According to SevenNet-l3i5 (machine-learned potential), Pt4Rh in I4/m has an incompressibility of 238 GPa. According to vdW-DF-C09, the (11-20) surface of LaZrNi2Ge2 in P-3m1 (8.3 Å film) has a WF of 3.71 eV. According to DFT (r2SCAN), the ordered InGa0.5Al0.5Se3(110) surface in C2/c (8.7 Å slab) has an E_surf of 0.38 J m⁻². At the OFR2 level, Zn3Cd3S2SeTe3 in Cm shows a heat of formation of -0.60 eV per atom. According to DFT (r2SCAN), SnTiCo2Cu2Se8 in C2/m has a mean nearest-neighbour (NN) distance of tin for a coordination number of 6 of 2.671 angstrom and a mean nearest-neighbour (NN) distance of titanium for a coordination number of 6 of 2.550 angstrom. At the PET-OMat-S (machine-learned potential) level, Al at the Si position (AlSi) in CoZrSi in P4/nmm (on 1 of 8 sublattice sites) shows a substitution energy E_sub of 1.34 eV. At the DFT (r2SCAN) level, the (010) surface of TiNiAl6 in C2/m (3.9 Å film) (remark: doubtful: it includes the strain energy of another functional's geometry) shows an E_surf of 1.48 J m⁻². At the DFT (r2SCAN) level, Sn at the Sb position (SnSb) in InAuNi2Sb in P3m1 (on 1 of 6 sublattice sites) shows a unit cell dimension a of 4.255 angstrom, a c of 5.409 angstrom, an average nearest-neighbor distance at the 6-coordinate dopant site of 2.576 angstrom and a change in cell volume per atom of -0.140 %.